Hf4IrZn3 [Pmmm], neutral Hf vacancy (next to 6 Hf, 2 Ir and 6 Zn), 32-atom cell by DFT (r2SCAN) -> mean density of states in a window of roughly ±0.4 eV centred on E$_{F}$ 0.474 states/eV per atom
Zr$_{2}$Hf$_{2}$N$_{3}$ [#8], point defect O$_\text{N}$ (site 3 of 6), 1/18 substitution by hybrid DFT (HSE06) -> energy of substitution -1.48 eV
GaIn$_{5}$As$_{4}$Sb$_{2}$ [#25], point defect V$_\text{In}^{0}$ (site 4 of 5), 24-atom supercell, referenced to the pure elements by r²SCAN+D3(BJ)-ATM -> formation energy E$_{f}$ 2.76 eV
gamma AlTi, point defect Ti$_\text{Al}^{0}$, cell size N$_{atoms}$ = 32 by LAK -> mean density of states in a window of roughly ±0.4 eV centred on E$_{F}$ 0.854 states/eV per atom
Ag$_{4}$CaP$_{2}$ [#136] by DFT (PBEsol) -> mean density of states in a window of roughly ±0.4 eV centred on E$_{F}$ 0.162 states/eV per atom, G$_{H}$ 36.67 GPa, isotropic Young's modulus in the Voigt–Reuss–Hill (VRH) scheme 97.60 GPa, elastic stiffness constant C$_{11}$ 148.5 GPa, elastic stiffness constant C$_{12}$ 66.85 GPa, elastic stiffness constant C$_{13}$ 73.01 GPa
Ga$_{4}$Zn$_{3}$PtLa$_{2}$ [#115], point defect V$_\text{Zn}^{0}$ (5-fold site), cell size N$_{atoms}$ = 40 by optPBE-vdW -> mean density of states in a window of roughly ±0.4 eV centred on E$_{F}$ 0.505 states/eV per atom
Ga$_{2}$SSe$_{2}$ [#44], point defect V$_\text{Se}^{0}$, cell size N$_{atoms}$ = 45 by DSH -> theoretical largest gap near E$_{F}$ 2.902 eV, theoretical energy gap between occupied and unoccupied states 2.902 eV
TiHf$_{2}$S$_{5}$Se [#8], 2D sheet, 3 monolayers by HSE06+D3 -> theoretical band gap 1.23 eV
CoRhNb$_{2}$ [#123] by vdW-DF3-opt1 -> mean density of states in a window of roughly ±0.4 eV centred on E$_{F}$ 1.022 states/eV per atom
WNb$_{2}$CN$_{2}$ [#187], (11$\bar{2}$0) surface, 8.8 Å thin film by r²SCAN+SOC -> theoretical band gap 0.00 eV
YHOS [#11], point defect Mg$_\text{Y}$, 1/8 substitution by DFT (r2SCAN) -> a-axis length 5.416 Å, unit-cell edge length b 3.862 Å, unit-cell parameter c 6.369 Å, average nearest-neighbor distance at the 3-coordinate dopant site 2.116 Å, change in cell volume per atom -1.200 %
NiScMg [#123] by hybrid DFT (HSE06) -> mean density of states in a window of roughly ±0.2 eV centred on E$_{F}$ 0.493 states/eV per atom
HfZr2Ga2 [P4/mbm], (100) surface, 10.8 Å film by DFT (r2SCAN) -> E$_{surf}$ 2.21 J/m²
Bi$_{3}$Ba$_{4}$KO [#140] by r²SCAN+rVV10 -> theoretical largest gap near E$_{F}$ 1.066 eV, theoretical energy gap between occupied and unoccupied states 1.066 eV
half-Heusler NiTiSb, (110) surface, 10.4 Å thin film by DFT (r2SCAN) -> theoretical band gap 0.00 eV
V5B2C [I4/mcm] by PET-OMAD-S (machine-learned potential) -> bulk modulus B$_{0}$ 257 GPa
AlCu$_{3}$ [#223] by DFT (PBEsol) -> mean density of states in a window of roughly ±0.4 eV centred on E$_{F}$ 0.275 states/eV per atom
ordered Ba$_{0.5}$Ca$_{0.5}$SnO$_{3}$ [#31], point defect N$_\text{O}$ (site 1 of 4), 1/24 substitution by DFT (r2SCAN) -> energy of substitution 5.10 eV
Cu$_{7}$Pt$_{2}$Co$_{3}$ [#10] by r²SCAN+rVV10 -> theoretical band gap 0.00 eV
FeB4 [Pnnm], (010) surface, 5.3 Å film by DFT (r2SCAN) -> total magnetic moment per atom 0.21 μB/atom
WNbSi$_{3}$C$_{5}$ [#156] by DFT (r2SCAN) -> a-axis length 3.142 Å, unit-cell parameter c 13.54 Å
In$_{3}$Rh$_{2}$La$_{2}$ [#12], (100) surface, 14.1 Å thin film by N12 -> electron work function 2.95 eV
demicheleite-(I) (BiSI) [Pnma], neutral S interstitial, 24-atom cell, from the pure elements by rev-vdW-DF2 -> formation energy E$_{f}$ 1.19 eV
GeNO$_{2}$ [#6] by r²SCAN+rVV10 -> theoretical largest gap near E$_{F}$ 4.145 eV, theoretical energy gap between occupied and unoccupied states 4.145 eV
AlCo$_{2}$Si$_{2}$ [#164], point defect Ir$_\text{Co}$, 1/18 substitution by DFT (PBEsol) -> mean density of states in a window of roughly ±0.4 eV centred on E$_{F}$ 0.328 states/eV per atom
Pt$_{2}$Tl$_{2}$O$_{7}$ pyrochlore, point defect In$_\text{Tl}$, 1/8 substitution by DFT (PBEsol) -> energy of substitution -2.07 eV
GaAuSe$_{2}$ [#84], point defect As$_\text{Se}$, 1/16 substitution by DFT (PBEsol) (remark: doubtful: it relaxed to a cell whose proportions differ from the given one's by over 8%) -> total spin moment m$_{s}$ of the cell 1 Bohr magnetons, maximum spin magnetic moment on a single atom 0.269 Bohr magnetons
AuNiPdTi [#119], (100) surface, 7.7 Å thin film by DFT (PBEsol) -> electron work function 4.57 eV
MoSi7C8 [P3m1] by GFN1-xTB (tight binding) -> mean density of states in a window of roughly ±0.4 eV centred on E$_{F}$ 0.124 states/eV per atom
SrPb3Cu2O4F4 [Amm2] by DFT (r2SCAN) -> ρ 7.763 g/cc, average nearest-neighbor distance ⟨d$_{NN}$⟩ 2.268 Å, a-axis length 5.611 Å, unit-cell edge length b 5.619 Å, unit-cell parameter c 13.25 Å, avg. distance from Sr to its 8 NNs 2.557 Å
Co$_{4}$Fe$_{5}$Si$_{3}$ [#44] by SevenNet-0 (machine-learned potential) -> atomic volume 11.1 A^3/atom
InK$_{2}$CsBr$_{4}$ [#139] by DFT (PBEsol) -> orientationally averaged electronic relative permittivity ε$_{r}$,∞ 3.433, static refractive index n(0) averaged over directions 1.853